Calculated properties

At the r2SCAN+rVV10 level, Ni(EtCp)2 adsorbed on bare Cu(111) (coverage 0.67 per nm², intact) (remark: this method missed its lab check; at best metastable, as a reacted form is lower in r2SCAN+rVV10) shows an E_ads (negative for stable adsorption) of -1.36 eV.
At the PBEsol on rescaled r2SCAN geometries level, a free-standing (111) slab, 1.76 nm thick, of Rh (Fm-3m, no. 225) (8 atomic layers, with 8 F atoms/nm² adsorbed in an ordered layer on the top face) (remark: not checked against measurements; for the clean film: the relaxation wasn't fully converged) shows a fluorine adsorption energy ΔE_ads per adatom (referenced to ½ F2, negative if favorable, without zero-point correction) of -2.46 eV.
According to transition-state theory on rev-vdW-DF2//r2SCAN+rVV10, the reaction N-H* + HfCpCl3 → N-Hf(C5H5)Cl2* + HCl (HfCpCl3 = trichloro(cyclopentadienyl)hafnium) at a full inhibitor layer of acetylacetone (enol) (bound by Hacac + NH2* → C5H7O2* + NH3; 3.4 per nm²), less one molecule per cell, on amorphous Si3N4 with 4.3 NH2 and 4.3 NH per 100 Å² of surface (1.16 nm² cell, gas at 10 Pa) (remark: not checked against measurements; from a constrained structure, not a true saddle; its edge-sharing tetrahedra may be unusually reactive; one patch of a glass that a learned potential made; the separated products may be too high; the slab has a lower form; with estimated vibrations) has a lg(r_net / s⁻¹) per site, competing pathways excluded, T = 150 °C of -20.3, a lg(r_net / s⁻¹) per site, competing pathways excluded, T = 250 °C of -17.1 and a lg(r_net / s⁻¹) per site, competing pathways excluded, T = 350 °C of -15.0.
At the r2SCAN level, an O atom (bonded to 2 In and 2 Zn; 3.28 Å from the defect) at interstitial H (charge +1; as a hydroxyl; nearest metals Ga at 2.4 Å, Zn at 2.5 Å, Zn at 2.6 Å, In at 2.9 Å and Zn at 2.9 Å) in amorphous InGaZnO4 (cooled at 270 K/ps) (remark: such values missed their lab check; a learned potential made the glass; includes a lasting rearrangement of the glass) shows an electric quadrupole coupling constant C_Q of the O-17 nucleus of -1.52 MHz and an asymmetry parameter η of the electric field gradient tensor of 0.55.
At the r2SCAN+rVV10 level, Hf(OiPr)4 adsorbed on bare Co(0001) (coverage 0.68 per nm², intact) (remark: this method missed its lab check; counts from the monomer, though the vapour can be largely dimers) shows an E_ads (negative for stable adsorption) of -2.59 eV.
At the HSE06 on r2SCAN geometries level, an In atom (bonded to 6 O; 3.30 Å from the defect) at an O vacancy holding one H (charge +1; as H on metal; the missing O was bonded to 3 In and 1 Zn; nearest metals Zn at 1.6 Å, In at 2.1 Å, In at 2.6 Å, Zn at 3.0 Å and In at 3.0 Å) in a-InGaZnO (In:Ga:Zn = 5:1:3) (remark: such values missed their lab check, which had only other elements; a learned potential made the glass) shows a ¹¹⁵In quadrupolar coupling constant C_Q of -104 MHz.
According to RPBE on rescaled r2SCAN geometries, an isolated [2-1-10] nanowire with a diameter of 0.75 nm, made of TaN (P-6m2, no. 187) (12 atoms per repeat, as Ta6N6, 300 K, current along the wire) (remark: not checked against measurements; functionals differ widely on its moments) has a ballistic conductance for a Fermi level shift of -0.2 eV of 3.77 G₀, a ballistic conductance for a Fermi level shift of -0.1 eV of 3.80 G₀, a ballistic conductance for a Fermi level shift of +0.1 eV of 3.93 G₀ and a ballistic conductance for a Fermi level shift of +0.2 eV of 4.02 G₀.
At the r2SCAN level, a Ga dangling bond (backed by two As and one O) with added H near the interface of Al2O3 on cation-terminated In0.5Ga0.5As(001) (0.4 Å into the In0.5Ga0.5As from interface 1, the upper cation-terminated (001) face of In0.5Ga0.5As against Al2O3) (remark: one site in one model; this method missed its lab check) shows a Ga-H bond distance, charge state 0 of 1.552 Å, a harmonic ν(Ga-H) at charge state 0 of 1949 1/cm, an anharmonic Ga-H stretch LVM frequency, charge state 0 of 1884 1/cm, a harmonic vibrational frequency of the Ga-D stretch, charge 0 of 1389 1/cm and a ν_anh(Ga-D), charge 0 of 1355 1/cm.
At the r2SCAN ΔSCF level, a Ga atom (neighbours O at 1.85, 1.89, 1.95 and 2.02 Å; H at 1.64 Å; nearest metal Ga at 3.17 Å; 1.64 Å from the defect) at interstitial H (charge -1; as H on metal; nearest metals Ga at 1.6 Å, Ga at 1.7 Å, Ga at 2.5 Å, Ga at 2.6 Å and Ga at 3.2 Å) in amorphous Ga2O3 (remark: not checked against measurements; a learned potential made the glass; usually not the lowest form at this charge; without the cell's charged background, about 0.2 eV higher per unit of positive charge) shows a Ga 2p core-level binding energy shift relative to the Ga average in the defect-free film of -0.30 eV.
According to LAK on r2SCAN geometries, titanium-doped P6₃mc ZnO with 2.08% substitution on the zinc sublattice (8.8×10²⁰ dopant atoms/cm³) (periodic array of neutral dopants, at the undoped r2SCAN lattice, no spin-orbit coupling) (remark: not checked against measurements) has a band velocity renormalization v/v_undoped at the Fermi surface (corrected for Brillouin-zone folding) of 0.97, an unfolded spectral weight at the Fermi level of 95 %, a Ti-derived fraction of the band at the Fermi level EF of 2.7 % and a projection of the pristine host band onto the atom the dopant replaces, at the Fermi surface of 0.9 %.
At the RPBE//rev-vdW-DF2 level, the splitting of surface-bound SiHF into adsorbed SiH and one fluorine adatom on the silicon-terminated (111) face of C54-structure TiSi2 precovered with 17.6 extra silicon atoms per square nanometer (1.36 nm² cell) (remark: not checked against measurements; the surface itself rearranges; the layer rearranges into a lower form than its reference; an adsorbed state may be short-lived; the layer has a lower arrangement that the search missed; the search may have missed a lower arrangement of the layer) shows a reaction energy relative to isolated adsorbed species, without coadsorbate interactions of 0.38 eV.
According to PBE0-D3(BJ)//ωB97X-D3(BJ), the gas-phase dissociative ionization e⁻ + TaF4(OtBu) → TaF3(OtBu) + F⁺ + 2 e⁻ (remark: not checked against measurements) has a thermochemical threshold at 0 K of 23.38 eV.
At the RPBE//r2SCAN+rVV10 level, the reaction SiH2(g) → SiH2* (addition to dangling bonds; the Si atom bridges the two sites) at an atom of a step's edge and a top atom bonded to it (bare Si and bare C) on otherwise H-passivated 4H-SiC(000-1) surface with bilayer-high steps (2.62 nm² cell) (remark: not checked against measurements; a structure isn't fully relaxed) shows a reaction energy ΔE, separated reactants → product of -2.73 eV.
At the HSE06-D3//r2SCAN+rVV10 level, adsorption structure of WF6 on dehydrated a-SiO2 bearing 1.4 free OH nm⁻² and strained, surface-exposed silicon atoms (coverage 0.69 per nm², intact) (remark: the same calculation in r2SCAN+rVV10 missed its lab check; one small patch, and a learned potential made the glass; the surface is metastable, as it has a lower form; at best metastable, as a reacted form is lower in r2SCAN+rVV10) shows an E_ads (negative for stable adsorption) of -0.57 eV.
According to transition-state theory on r2SCAN+rVV10, the reaction [C2H3O2]* + HfCl4 → Cl* + [C2H3O2]HfCl3* at a full inhibitor layer of acetic acid (bound by AcOH + OH* → C2H3O2* + H2O; 4.1 per nm²) on a-TiO2 (4.1 OH/nm²) (1.46 nm² cell, gas at 10 Pa) (remark: not checked against measurements; from a constrained structure, not a true saddle; one patch of a glass that a learned potential made; the constraint may raise the top; the top lies beyond the product, and no barrier on the way was located; with estimated vibrations) has a base-10 logarithm of the Arrhenius A factor for reaction from the adsorbed precursor state in s⁻¹ at 250 °C of 13.1.
According to rev-vdW-DF2, loss of one H atom from adsorbed (CH3)3CNH2 to the surface, forming (CH3)3CNH* and H*, on Si-terminated Mo3Si(110) (remark: this method missed its lab check) has an activation barrier relative to the adsorbed reactant of 1.28 eV and a transition-state level on the energy profile, with the gas-phase reactant as zero of 0.02 eV.